Formula & Symmetry & Case & Theory & Remark & Result \\
\hline
cubic carbon & Fd-3m & substitutional vanadium dopant, charge +1, atom: C with 4 C at 1.53 to 1.57 Å and 1 V at 2.15 Å, 2.2 Å from the defect & PBEsol ΔSCF on r2SCAN geometries & such values missed their lab check; one k-point can split like atoms by about 0.3 eV & C 1s XPS chemical shift relative to the defect-free host 1.41 eV \\
(0001)-oriented α-Al$_{2}$O$_{3}$ with a hydroxylated surface (15.3 bridging OH sites/nm²) & - & band of the O-H stretch of weakly hydrogen-bonded OH bonded to two Al (3 modes per cell) at the reacting site after the step O-H* + HfI4 → O-HfI3* + HI, 1.4 nm² cell & r2SCAN+rVV10 & not checked against measurements; the product may have lower forms & infrared intensity per cell for polarization perpendicular to the surface 140 km/mol \\
B3 aluminum arsenide & - & manganese replacing aluminum, in its lowest form at each charge & HSE06 & not checked against measurements & minimum eigenvalue of the elastic dipole tensor P(q = +1), electron chemical potential at the VBM (positive for a defect that expands the host) -0.5 eV; elastic dipole P$_{mid}$ (intermediate eigenvalue, positive for outward expansion of the crystal), charge +1, E$_{F}$ = VBM -0.5 eV; largest principal value of the elastic dipole tensor in charge state +1 with the Fermi level at the VBM (positive for lattice expansion) 6.4 eV \\
Si–O bond cleavage in Si(OSiH$_{3}$)F$_{2}$-OSiH$_{3}$ (a cluster model of SiO$_{2}$) by H$_{3}$PO$_{4}$ in aqueous solution & - & no further explicit waters, etchant at 1 mol/L, associative path & ωB97M-V/SMD//B3LYP-D4 & this method missed its lab check & relative Gibbs energy of the pre-reactive complex (25 °C, separated reactants as zero) 24.1 kJ mol⁻¹; ΔG of TS1 for Si-O bond formation at 25 °C with respect to the separate reactants 42.1 kJ mol⁻¹; ΔG(separated reactants → intermediate adduct) at 25 °C 34.8 kJ mol⁻¹; free-energy change from the separated reactants to the second transition state (Si–O bond scission accompanied by hydrogen transfer) at 25 °C 62.8 kJ mol⁻¹; ΔG of the product complex vs. separated reactants (25 °C) 40.5 kJ mol⁻¹ \\
amorphous In-Ga-Zn oxide (In:Ga:Zn = 1:2:1) & - & Ga atom (bonded to 4 O; 3.11 Å from the defect) (the lower in coupling of 2 such) at interstitial H (charge -1; as H on metal; nearest metals In at 1.7 Å, Ga at 2.5 Å, Ga at 3.1 Å, Ga at 3.1 Å and In at 3.2 Å) & HSE06 on r2SCAN geometries & such values missed their lab check; a learned potential made the glass; usually not the lowest form at this charge & ⁷¹Ga quadrupole coupling constant (C_Q) 14.6 MHz \\
reaction NiCp(NO)* → Ni(NO)* + (Cp)* on Si-terminated NiSi2(111) precovered with 5.2 I per nm² & - & 1.15 nm² cell & rev-vdW-DF2 & this method missed its lab check on clean surfaces' barriers & transition-state energy relative to the gas-phase reactant 0.05 eV \\
SiH$_{2}$Cl$_{2}$* → SiHCl$_{2}$* + H* on Cl-precovered Ni/Si-terminated NiSi(111) (6.9 Cl/nm²) & - & 1.16 nm² cell & harmonic transition-state theory on r2SCAN+rVV10//rev-vdW-DF2 & the same calculation in rev-vdW-DF2 missed its lab check on clean surfaces' barriers & base-10 logarithm of the forward reaction rate constant in s⁻¹ at 200 °C 4.8; base-10 logarithm of the forward reaction rate constant in s⁻¹ at 300 °C 6.0; base-10 logarithm of the forward reaction rate constant in s⁻¹ at 400 °C 6.9; log10 γ (reaction probability per gas-phase collision with the surface, no blocking by the layer, 300 °C) -6.8 \\
a free-standing (111) film of 5 cation layers cut from cubic (Fm-3m) ZrO2 & - & at +3% biaxial strain, bare, held to its symmetry & one-shot HSE06 on r2SCAN+rVV10 orbitals and geometries & not checked against measurements; keeps its phase only while its symmetry is held & surface energy per unit area (mean of both faces, relative to the equally strained crystal) 1.2 J m-2; energy relative to the unstrained bulk monoclinic (P21/c) phase 600.6 meV per cation \\
amorphous HfO$_{2}$ with 6.7 F atoms/nm² & - & C atom (bonded to 3 H and In; C-In 2.19 Å) of intact adsorbed InMe3, coverage 0.84 per nm² & PBEsol ΔSCF on r2SCAN+rVV10 geometries & not checked against measurements; one small patch, and a learned potential made the glass; the surface is metastable, as it has a lower form & C 1s core-electron binding energy shift (ΔCEBE) from C attached to 3 H and one In in gaseous Me3In -0.26 eV \\
Si$_{2}$N$_{2}$O on (001)-oriented Si & - & O atom (bonded to 2 Si at 1.60 to 1.62 Å with an angle of 116°; 2.6 Å from the defect's centre; 4.1 Å into the amorphous Si2N2O from the other interface) at a Si dangling bond (backed by two N and one O) with added OH (charge 0; 3.9 Å into the amorphous Si2N2O from the interface) in a stack & PBEsol ΔSCF on HSE06 geometries & atoms' shifts narrowly missed their lab check; one small model of the interface & core-level shift (CLS) of O 1s from its mean binding energy inside the pristine (defect-free) amorphous Si$_{2}$N$_{2}$O 0.73 eV; initial-state term of the O 1s XPS chemical shift, measured from the mean peak position within the amorphous Si$_{2}$N$_{2}$O layer of the model without the defect 0.61 eV; O 1s final-state shift, referenced to the mean peak position in the interior of the pristine amorphous Si$_{2}$N$_{2}$O 0.12 eV \\
clean tantalum (110) surface & - & ordered monolayer of the carboxylic acid C3H6O2 (R-COOH → RCOO* + ½ H2, R = ethyl), 3.72 molecules per nm², 2 per cell & BEEF-vdW on rev-vdW-DF2 geometries & not checked against measurements & bare-substrate work function 5.01 eV \\
lone lead atom on a free-standing one-layer 1H-TaS$_{2}$ membrane with one missing S atom in the top face & - & where it lands from above & rev-vdW-DF2 & - & minimum Pb–S distance 3.03 angstrom \\
cubic gallium antimonide & F-43m & Ga knock-on, bonded to 4 Sb, 144-atom cell at 0 K, kicked along [1 1 0.17], 28° from pointing at a bonded neighbour, on a line that passes 0.5 Å from the Ga atom 4.3 Å ahead, one trajectory after a recoil of 11.9 eV & r²SCAN & not checked against measurements & excess energy of the relaxed damaged cell over the undamaged cell 4.66 eV \\
amorphous mixed oxide of indium, gallium and zinc in the atomic proportions 2:1:2 & - & Ga atom (neighbours O at 1.80, 1.84, 1.87 and 1.98 Å; nearest metal Zn at 2.89 Å), defect-free, quenched sample 6 & HSE06 ΔSCF on r2SCAN geometries & not checked against measurements; a learned potential made the glass & E$_{B}$(Ga 2p) − ⟨E$_{B}$(Ga 2p, defect-free film)⟩ 0.16 eV \\
pristine Ru(0001) & - & band of the C-O stretch of CO bonded to Ni and Ru (2 modes per cell) at the reacting site after the step Ni(CO)4 → Ni(CO)3* + CO*, 1.0 nm² cell & rev-vdW-DF2 & such values missed their lab check in r2SCAN+rVV10; the product may have lower forms & harmonic vibrational frequency (intensity-weighted average) 1858 cm^-1 \\
P21/c Hf$_{0.5}$Zr$_{0.5}$O$_{2}$ co-doped with 12.5% Ta on the cation sublattice and 6.25% N on the anion sublattice & - & stress-free, one quasi-random Hf14Zr14Ta4O60N4 cell & LDA & - & one third of the trace of the static dielectric tensor at fixed strain 19.7; lowest eigenvalue of the clamped static dielectric tensor 16.1; intermediate principal static κ at fixed strain 21.1; highest principal static relative permittivity at constant strain 21.8 \\
OH-terminated α-cristobalite SiO$_{2}$(101) bearing 4.9 single Si–OH groups per square nanometer & - & C atom (in C6H18ClGaSbSi2; bonded to 3 H and Si; one of 6 alike) of the adsorbed product of the step O-GaCl2* + Sb(SiMe3)3 → O-GaCl(Sb(SiMe3)2)* + SiMe3Cl (earlier: GaCl3 monomer binds at O-H and loses Cl as HCl), coverage 0.61 per nm² & PBEsol ΔSCF on r2SCAN+rVV10 geometries & its lab check passed, but had no case like this; the product may have lower forms; less sure, as electrons probably drifted into a level that the hole pulls down & C 1s BE (vs. E$_{vac}$ of the adsorbate-free surface, one-point calibration to experiment) 289.66 eV \\
amorphous indium-zinc oxide (1:3 In:Zn) & - & Zn atom (bonded to 4 O and 1 H; to 4 O without the defect; 1.71 Å from the defect) at an O vacancy with one H 2.1 Å away (charge -1; as H on metal; the missing O was bonded to 2 In and 2 Zn; the metals nearest to the vacant site are Zn at 1.7 Å, In at 2.0 Å, Zn at 2.3 Å, In at 2.6 Å and Zn at 2.6 Å) & r²SCAN & not checked against measurements; a learned potential made the glass; it may ionize in a larger cell; metals trap two of the electrons, and in HSE06 such forms are almost never as stable as charge +1; without the cell's charged background, about 0.2 eV higher per unit of positive charge; with the core hole its sign may differ & initial-state ΔBE(Zn 1s) vs. the Zn mean in the defect-free film 0.08 eV; initial-state ΔBE(Zn 1s) vs. the same atom without the defect 0.03 eV \\
a 4-atom Ni cluster on bare Si(100), with buckled dimers (p(2×2)) & - & lowest form found, unreacted with the surface & r2SCAN+rVV10 & this method missed its lab check; may include a change of the surface itself; an atom lies within the surface; the lowest form lies wholly beneath the top layer; rests on an intact structure that is metastable against reacting with the surface; the flat form may be barely stable, or a saddle; the flat form isn't level & E$_{b}$/n relative to isolated adatoms (positive = attractive) -0.49 eV \\
interstitial H near the interface of HfO2 on GaN(0001) & - & 0.1 Å into the GaN from interface 2, the N face, (000-1), of GaN against HfO2, bonded to 1 N at charge +1, bonded to 2 Hf at charge -1 & TASK & one site in one model; the H stays a proton, with its electrons on the stack's own atoms; the same calculation in HSE06 missed its lab check & U_eff = E(q+1) + E(q−1) − 2E(q) at q = 0 -1.89 eV \\
wurtzite gallium nitride & P6$_{3}$mc & calcium replacing gallium paired with hydrogen at an interstitial site, charge +1, spin 1/2, about C1 symmetry, nucleus: N with 4 Ga at 1.92 to 1.96 Å, 2.92 Å from the atom with the most spin & HSE06 & - & net p-electron spin within the atom's projector augmented-wave sphere 0.049 electrons \\
N on O's site with added H near the interface of amorphous Al2O3 on amorphous InGaZnO4 & - & 2.5 Å into the amorphous InGaZnO4 from interface 1 & r²SCAN & one site in one model; includes a wider rearrangement of the stack; the passivant doesn't stay bonded at the defect; an unsure charge correction; not checked against measurements & dissociation energy for release of a free H atom, defect charge q = +4 in both initial and final states 2.78 eV; detachment energy of hydrogen as a free atom when the Fermi level lies at the valence band edge of amorphous InGaZnO$_{4}$ 4.51 eV \\
amorphous indium-zinc oxide (1:5 In:Zn) & - & O atom (bonded to 1 In and 3 Zn; 3.74 Å from the defect) at interstitial H (charge +1; as a hydroxyl; nearest metals Zn at 2.4 Å, Zn at 2.4 Å, Zn at 2.5 Å, In at 2.7 Å and Zn at 2.7 Å) & LAK on r2SCAN geometries & such values missed their lab check; a learned potential made the glass & ¹⁷O quadrupole coupling C_Q (eQV_zz/h) -2.19 MHz \\
gas-phase TS for protolytic formation of Al(CH$_{3}$)$_{2}$Br from Al(CH$_{3}$)$_{3}$ and HBr with release of CH$_{4}$ & - & singlet path & ωB97X-D3(BJ) & - & distance between the H and C atoms of the bond being made 1.73 angstrom; Mayer's bond order for the nascent hydrogen-carbon bond 0.17 \\
O-substituted two-Si-backed N dangling bond in the interface region of Si$_{3}$N$_{4}$ on polar GaN surfaces & - & 2.7 Å into the amorphous Si3N4 from interface 1, the Ga face, (0001), of GaN against Si3N4 & r²SCAN & one site in one model; shallow levels aren't counted & sole stable charge state within the GaN band gap 0.00 e \\
O vacancy with added H and OH near the interface of SiO2 on the polar faces of 4H-SiC & - & 0.9 Å into the amorphous SiO2 from interface 1, the Si face, (0001), of 4H-SiC against SiO2 & r²SCAN & one site in one model; a lower structure may be missing; not checked against measurements & passivation reaction energy (negative if exothermic) exchanging atoms with H2 molecules and O2 molecules (Fermi level at mid-gap of 4H-SiC) -4.25 eV; passivation reaction energy (negative if exothermic) from H2O (Fermi level at mid-gap of 4H-SiC) -1.76 eV \\
a-SiC:H with 42 at.% H (modeled as Si$_{40}$C$_{44}$H$_{60}$) & - & reaction Si-C + HBr → Si-Br + H-C of one molecule with one Si-C bond, at one 1.89 Å bond picked for a low product, with the attacked Si bonded to 4 C, and the leaving C to 1 H and 3 Si at angles of 84°, 113° and 116° to the bond & transition-state theory on r2SCAN+rVV10 & not checked against measurements; the glass is a bond-switching model; no tunnelling or back reaction & log₁₀ A (pre-exponential factor A in s⁻¹, with zero-point correction, 900 °C) 13.0 \\
step CH$_{3}$OH* + F* → CH$_{3}$O* + HF* on Ir(211) with a preadsorbed F coverage of 12.8 nm⁻² & - & 1.09 nm² cell & r2SCAN+rVV10//rev-vdW-DF2 & the same calculation in rev-vdW-DF2 missed its lab check on clean surfaces' barriers; the layer rearranges into a higher form than its reference, and a lower one may exist; it binds differently on the clean surface; the clean surface's value is doubtful & transition-state destabilization relative to the clean surface, both energies referenced to the gas (positive = less stable) 0.75 eV \\
amorphous InGaZnO4 of low density (5.53 g/cm³) & - & O atom (neighbours Zn at 1.98 Å (which has 4 O), In at 2.15 Å (6 O), In at 2.40 Å (6 O), In at 2.40 Å (5 O)), defect-free, quenched sample 6, 1 eV broadening, energy scale calibrated to ZnO's measured peak & LAK with a full core hole on r2SCAN geometries & such values missed their lab check; a learned potential made the glass & O K-edge onset energy (σ = 0.25 Mb) 531.05 eV; spectral centroid E$_{c}$ of the oxygen K-edge absorption in the range 528 to 548 eV 538.15 eV; location of the 1st of 3 maxima in the O K-edge absorption cross-section 532.5 eV; energy of the 2nd of 3 peaks in the O K-edge XANES 538.4 eV; position of the 3rd of 3 oxygen K-edge X-ray absorption peaks 541.1 eV \\
amorphous indium-zinc oxide (5:1 In:Zn) & - & O atom (bonded to 3 In; 3.04 Å from the defect) at an O vacancy (charge +2; the missing O was bonded to 4 In; nearest metals In at 2.2 Å, In at 2.2 Å, In at 2.4 Å, In at 2.4 Å and In at 3.0 Å) & r²SCAN & such values missed their lab check; a learned potential made the glass & ¹⁷O quadrupole coupling C_Q (eQV_zz/h) 5.97 MHz; asymmetry parameter of the nuclear quadrupole interaction 0.42 \\
gas-phase abstraction reaction of O atoms with Ti(CH$_{3}$)Cl$_{3}$ to give Ti(CH$_{2}$)Cl$_{3}$ and OH & - & - & PW6B95-D3(BJ)//ωB97X-D3(BJ) & the same calculation in ωB97M-V missed its lab check on activation energies; a lower saddle may exist & ΔH‡(298 K) relative to separated reactants on the triplet surface 14.1 kJ mol⁻¹ \\
Ni_i in amorphous TiSi$_{2}$O$_{6}$ & - & charge +2, mean over cells & HSE06 on r2SCAN geometries & not checked against measurements; a learned potential made the glass & effective migration barrier over 10 Å, measured from the lowest site 1.61 eV \\